First-principles data

Task: estimate the DD-r2SCANH with spin-orbit coupling result for Sc3YO6 (space group Ia-3).
Answer: theoretical band-gap energy 6.44 eV

Task: estimate the r2SCANh result for SnMg2GeN4 (space group Pmn21) (remark: without LO-TO splitting).
Answer: highest-frequency Γ mode without LO–TO splitting 747 cm⁻¹

Q: What does r2SCAN's bands fitted to HSE06's (with spin-orbit coupling) give for calcium gallium sulfide (space group Cccm)?
A: The E_g of the adopted band structure in HSE06 with spin-orbit interaction is 3.78 eV.

Q: What does r2SCAN+rVV10 give for the (10-13) surface of Bi4GeSe7 (space group P-3m1)?
A: The surface energy is 0.45 J m⁻².